Simulation summary

Calculations on the gas-phase dissociative ionization e⁻ + ZnMe(vinyl) → ZnMe⁺ + C2H3 + 2 e⁻ with B2GP-PLYP-D3(BJ)//ωB97X-D3(BJ) (remark: not checked against measurements) yield a thermochemical threshold energy at 0 K of 10.70 eV.
With r2SCAN-D4//ωB97X-D3(BJ), we obtain for the gas-phase dissociative ionization e⁻ + In(CH2Ph)Cl2 → In(CH2Ph)Cl + Cl⁺ + 2 e⁻ (remark: not checked against measurements) a thermochemical threshold energy at 0 K of 16.68 eV.
Calculations on the gas-phase dissociative ionization e⁻ + GeCl(OMe) → Ge(OMe) + Cl⁺ + 2 e⁻ with PBE0-D3(BJ)//ωB97X-D3(BJ) (remark: not checked against measurements) yield a thermochemical threshold energy at 0 K of 17.27 eV.
With PBE0-D3(BJ)//ωB97X-D3(BJ), we obtain for the electron-attachment-induced cleavage of vapor-phase HfH2Cl into neutral HfH2 and the atomic chlorine anion (remark: not checked against measurements) a thermochemical threshold energy at 0 K of 1.92 eV.
With r2SCAN-D4//ωB97X-D3(BJ), we obtain for the gas-phase ion-pair formation e⁻ + AsH(SiH3) → As(SiH3)⁺ (rearranged) + H⁻ + e⁻ (remark: not checked against measurements) a thermochemical threshold energy at 0 K of 10.55 eV.
With B2GP-PLYP-D3(BJ)//ωB97X-D3(BJ), we obtain for the gas-phase dissociative ionization e⁻ + In(hfac) → In + hfac⁺ (rearranged) + 2 e⁻ (hfac: hexafluoroacetylacetonato) (remark: not checked against measurements) a thermochemical threshold energy at 0 K of 14.47 eV.
Calculations on the gas-phase dissociative electron attachment e⁻ + Ru(MeCp)2 → Ru(MeCp)⁻ + MeCp with B2GP-PLYP-D3(BJ)//ωB97X-D3(BJ) (remark: not checked against measurements; a ground state's spin is unsure) yield a thermochemical threshold energy at 0 K of 5.80 eV.
Calculations on the gas-phase dissociative electron attachment e⁻ + GeCl4(py) → GeCl3(py)⁻ (as loosely held pieces) + Cl (py: pyridine) with B2GP-PLYP-D3(BJ)//ωB97X-D3(BJ) (remark: not checked against measurements) yield a thermochemical threshold energy at 0 K of -0.21 eV.
With B2GP-PLYP-D3(BJ)//ωB97X-D3(BJ), we obtain for the gas-phase dissociative electron attachment e⁻ + ZrCpMe3 → ZrCpMe2⁻ + CH3 (remark: not checked against measurements; a ground state's spin is unsure) a thermochemical threshold energy at 0 K of 2.68 eV.
Calculations on Cl⁻ formation from gaseous GeCl2(C2H4) by electron-induced ion-pair dissociation, leaving GeCl(C2H4)⁺ with ωB97M-V//ωB97X-D3(BJ) (remark: not checked against measurements) yield a thermochemical threshold energy at 0 K of 7.10 eV.
Calculations on the electron-attachment-induced cleavage of vapor-phase TeO2F into neutral TeO2 and the atomic fluorine anion with ωB97M-V//ωB97X-D3(BJ) (remark: not checked against measurements) yield a thermochemical threshold energy at 0 K of -0.75 eV.
Calculations on the gas-phase dissociative electron attachment e⁻ + Hf(NH2)2(NMe2)2 → Hf(NH2)(NMe2)2 + NH2⁻ with PBE0-D3(BJ)//ωB97X-D3(BJ) (remark: not checked against measurements) yield a thermochemical threshold energy at 0 K of 3.88 eV.